Calculated properties

compound & space group & system & method & remark & result \\
\hline
Cu2O(100) with 5.6 bridging OH per nm² (a model of copper's native oxide) & - & reaction O-H* + HfCl4 → O-HfCl3* + HCl at a full inhibitor layer of (dimethylamino)trimethylsilane (bound by SiMe3(NMe2) + H* → SiC3H9* + C2H7N; 2.8 per nm²), 1.43 nm² cell & optB88-vdW//r2SCAN+rVV10 & not checked against measurements; from a constrained structure, not a true saddle; the products lie above the transition state & energy of the transition state with respect to the separated reactants 0.93 eV; transition-state energy difference between the inhibited and uninhibited surfaces (inhibited − uninhibited, each at its best site) 1.61 eV \\
free-standing monolayer 2H-WSe2 & - & - & r2SCAN+rVV10 with spin–orbit coupling & - & theoretical energy gap 1.41 eV \\
cubic rocksalt (B1) GaN with 8.33% ytterbium substitution on the cation sublattice & - & fully relaxed Ga44Yb4N48 supercell, one special quasi-random structure & DFT (PBEsol) & not checked against measurements & a-axis length 4.278 Å \\
amorphous indium gallium zinc oxide with an atomic ratio of In:Ga:Zn = 2:1:1 & - & O atom (bonded to 3 Ga and 1 Zn; to 2 Ga and 1 Zn without the defect; 2.59 Å from the defect) at interstitial H (charge -1; as H on metal; nearest metals Ga at 1.7 Å, Ga at 1.7 Å, Ga at 2.8 Å, Ga at 3.1 Å and Zn at 3.3 Å) & DFT (r2SCAN) & not checked against measurements; a learned potential made the glass; usually not the lowest form at this charge; without the cell's charged background, about 0.2 eV higher per unit of positive charge; with the core hole its sign may differ & initial-state contribution to the O 1s binding energy shift from the average over O atoms in the defect-free film 0.15 eV; initial-state chemical shift of the O 1s XPS binding energy from the same atom's defect-free value 0.31 eV \\
gas-phase ion-pair formation e⁻ + ZrF(NMe2) → ZrF⁺ + NMe2⁻ + e⁻ & - & - & ωB97M-V//ωB97X-D3(BJ) & not checked against measurements; a ground state's spin is unsure & thermochemical threshold at 0 K 9.97 eV \\
antipolar orthorhombic Pbca Hf0.5Zr0.5O2 with an uncompensated oxygen-vacancy concentration of 1.56% of O sites & - & fully relaxed Hf16Zr16O63 supercell, one special quasi-random structure & DFT (PBEsol) & not checked against measurements & relative energy (polar Pca2_1 phase = 0) -15.7 meV per formula unit \\
amorphous In-Ga-Zn oxide (In:Ga:Zn = 1:3:2) & - & Zn atom (bonded to 5 O; to 4 O without the defect; 2.61 Å from the defect) at interstitial H (charge -1; as a hydroxyl; nearest metals Ga at 2.4 Å, Zn at 2.6 Å, In at 2.9 Å, Zn at 3.0 Å and Zn at 3.0 Å) & DFT (r2SCAN) & not checked against measurements; a learned potential made the glass; metals trap two of the electrons, and in HSE06 such forms are almost never as stable as charge +1; includes a lasting rearrangement of the glass; without the cell's charged background, about 0.2 eV higher per unit of positive charge; with the core hole its sign may differ & initial-state contribution to the Zn 1s binding energy shift from the average over Zn atoms in the defect-free film -0.11 eV; initial-state chemical shift of the Zn 1s XPS binding energy from the same atom's defect-free value -0.46 eV \\
θ-Al2O3 & C2/m & vacancy of Al next to interstitial H, in its lowest form at each charge & DD-r2SCAN & not checked against measurements & relaxation volume in charge state -1 with the Fermi level at the valence band maximum -2.8 Å3; relaxation volume (charge state -1, electron reservoir at the CBM) -10.1 Å3 \\
AlH2(CH3) adsorbed on Al/Co-terminated CoAl(110) & - & - & detailed balance with unit sticking on optB88-vdW//rev-vdW-DF2 & the same calculation in rev-vdW-DF2 missed its lab check on binding energies & log10(k_des/s⁻¹) at 200 °C -20.4; log10(k_des/s⁻¹) at 300 °C -14.0; log10(k_des/s⁻¹) at 400 °C -9.6 \\
TaB & Cmcm & averaged over orientations, single crystal with fully diffuse surfaces & r2SCAN + a Boltzmann size-effect model & not checked against measurements; its bulk resistivity comes from a calculation that missed its lab check & ρ(295 K) of a square wire, w = h = 5 nm 38.8 micro-ohm cm; ρ(295 K) of a square wire, w = h = 10 nm 24.0 micro-ohm cm; ρ(295 K) of a square wire, w = h = 20 nm 16.4 micro-ohm cm; ρ(295 K) of a square wire, w = h = 50 nm 11.9 micro-ohm cm \\
the gas-phase ion-pair formation e⁻ + HfMeF3 → HfMeF2⁺ + F⁻ + e⁻ & - & - & B2GP-PLYP-D3(BJ)//ωB97X-D3(BJ) & not checked against measurements & thermochemical threshold at 0 K 11.06 eV \\
O* on clean GaSb(110) & - & adsorbate density 0.63 nm^-2 & HSE06-D3//r2SCAN+rVV10 & the same calculation in r2SCAN+rVV10 missed its lab check & adsorption energy (negative if bound) -4.43 eV; adsorption energy referenced to half a gas-phase O2 molecule -1.71 eV \\